Cu_Ga near the a-SiO2/a-InGaZnO4 interface, distance from interface 1 into the amorphous InGaZnO4: 2.8 Å by HISS (remark: one site in one model; the glass itself may hold the carrier; includes a wider rearrangement of the stack) => -1/-2 trap level above the valence band edge of amorphous InGaZnO4 3.47 eV